DFT results

the reaction RuO(tmm)* → RuO* + tmm* on Ru(0001) (tmm: trimethylenemethane) was studied in r2SCAN+rVV10//rev-vdW-DF2 (remark: the same calculation in rev-vdW-DF2 missed its lab check), where its energy barrier for the surface reaction from the adsorbed initial state equals 0.87 eV. Within optB88-vdW//rev-vdW-DF2, the decomposition of surface-bound MoCl₅ to surface-bound MoCl₄ and Cl on Mo(110) with 23.2 coadsorbed B atoms per nm² (1.12 nm² cell) (remark: the same calculation in rev-vdW-DF2 missed its lab check on clean surfaces' barriers; the saddle is mainly another motion than the bond's breaking; further bonds break past the saddle) is found to have an energy barrier for the surface reaction from the adsorbed initial state of 0.24 eV and an E_a,app (from the gas-phase reactant) of -1.16 eV. Within RPBE//rev-vdW-DF2, the decomposition of surface-bound HCOOH to surface-bound COOH and H on Ir(111) with 11.6 coadsorbed F atoms per nm² (1.03 nm² cell) is found to have an energy barrier for the surface reaction from the adsorbed initial state of 0.96 eV, a reverse activation barrier from the separately adsorbed products of 0.98 eV and a transition-state energy relative to that on the clean surface, both referenced to the gas phase of -0.60 eV.